First-principles data

Formula	Space group	Case	Theory	Result
hexagonal CaF6LuRb	No. 174	-	DFT (r2SCAN)	calculated minimum direct band gap 7.965 eV
trigonal Al4As5Ga2P	No. 156	-	WC	calculated minimum direct band gap 0.995 eV
wurtzite GeC	P63mc	-2.25% biaxial strain in the (0001) plane, other dimensions held	GW (G0W0 from PBE)	calculated minimum direct band gap 4.618 eV
triclinic C7H7BrN2S	No. 2	at 2 gigapascals	HSEsol	calculated minimum direct band gap 4.299 eV; orientationally averaged effective hole mass (harmonic average) 2.074 m₀
monoclinic tetracyanoethylene	No. 14	at 2 gigapascals	LMBJ	calculated minimum direct band gap 2.415 eV
C2H4N2O2	P21/c	-	MN12-SX	calculated minimum direct band gap 4.844 eV
C12H32N2O9	C2	-	rVV10	calculated minimum direct band gap 4.458 eV
triclinic Br5IIn2K2	No. 1	-	evGW0@r2SCAN	calculated minimum direct band gap 2.937 eV
cubic Hg4N12OP6	No. 217	-	DD-r2SCANH	calculated minimum direct band gap 2.767 eV
hexagonal Ba3C3N3Rh	No. 176	+1.6% strain applied along the [11-20] axis	HSEsol	calculated minimum direct band gap 1.537 eV
orthorhombic ordered Mg0.5Zn0.5Te	No. 31	+3% [100] uniaxial strain, lateral dimensions fixed	DD-RSH-CAM	calculated minimum direct band gap 2.675 eV
Ca3SiN3	R-3	-	PBEsol+D3(BJ)	calculated minimum direct band gap 0.801 eV